First-principles data

crystal, symmetry, case, theory, remark, result
otherwise uncovered (001) face of silicon in its 2×1 reconstruction, -, "band of the antisymmetric Ge-Si stretch of SiH bonded to two Ge and Si (mixed with the motion of the slab's own bonds; one mode per cell) at the reacting site after the step SiH2* → SiH* + H* (bridging neighbouring atoms of two dimers in one row (Ge and Ge)), slab model with a cell area of 2.4 nm²", rev-vdW-DF2, the product may have lower forms, mean length of the stretching bonds 2.421 Å
amorphous Zr2Al2O7 with one added Ge atom, -, "defect charge +4, EF at mid-gap, mean over cells (lowest-energy site in each)", PBEsol on r2SCAN geometries, not checked against measurements; a learned potential made the glass, solution energy (against bulk Ge) 1.34 eV; solution energy (against a free Ge atom) -2.81 eV
amorphous Ga-Zn oxide (Ga:Zn = 2:1), -, "O atom (bonded to 1 Ga and 3 Zn; 3.44 Å from the defect) at interstitial H (charge +1; as a hydroxyl; nearest metals Ga at 2.3 Å, Zn at 2.6 Å, Zn at 2.6 Å, Ga at 3.1 Å and Zn at 3.1 Å)", r2SCAN meta-GGA, such values missed their lab check; a learned potential made the glass, quadrupole coupling C_Q of ¹⁷O 3.57 MHz; field-gradient asymmetry η 0.37
clean m-HfO2(001), -, "surface Hf atom (bonded to 6 O, and to F of the adsorbate; 1.0 Å below the adsorbate-free surface's top heavy atom) beside reacted SiF4 (split into F3Si (on Hf and O) and F (on Hf)), areal coverage of 0.95 per square nanometer", r2SCAN+rVV10, "the surface is metastable, as it has a lower form; other products may be lower", shortest bond length Hf-O 2.01 Å; longest bond length Hf-O 2.63 Å; bond length Hf-F (to the adsorbate) 2.23 Å
an extra Ir atom in amorphous Al2SiO5, -, "charge 0, mean over cells' lowest sites", PBEsol on r2SCAN geometries, not checked against measurements; a learned potential made the glass, solution energy (against bulk Ir) 4.15 eV; solution energy (against a free Ir atom) -4.23 eV
aqueous-phase [Zr(H2PO4)2(H2O)6]2+, -, "square antiprismatic, singlet, ligand bound by 2 phosphoryl O, protonated at phosphoryl O ×4; ligand, in any protonation state: phosphate", B3LYP-D4/C-PCM with no outer waters, -, shortest bond length from Zr to the ligand's phosphoryl O 2.054 Å; longest bond length from Zr to the ligand's phosphoryl O 2.079 Å; shortest bond length from Zr to water 2.253 Å; longest bond length from Zr to water 2.312 Å
rhombohedral Bi2Te3, R-3m, "Nb on Bi's site, with the pure elements as reservoirs", HSE06 hybrid DFT, a hybrid suits this metal reservoir poorly; not checked against measurements, formation energy with Fermi level in mid gap 0.02 eV; most stable charge with Fermi level in mid gap 0.00 e; formation energy with Fermi level at valence band top (charge +2) -0.62 eV; formation energy with Fermi level at valence band top (charge +1) -0.38 eV; formation energy with Fermi level at valence band top (charge 0) 0.02 eV; formation energy with Fermi level at valence band top (charge -1) 0.83 eV
Si–N bond cleavage in the silicon nitride cluster model Si(OH)2F-NHSiH3 by two HF molecules in aqueous solution, -, "1 M pre-complexed etchant, +3 explicit H2O, associative route", LC-ωPBE-D3(BJ)/SMD//B3LYP-D4, this method missed its lab check; the change with temperature is unreliable; ωB97M-V's Si-N barriers are far below those from measured etch rates, "log10 of the Eyring rate per bond in s⁻¹ (80 °C, 1 mol/L of preassociated etchant) 4.6"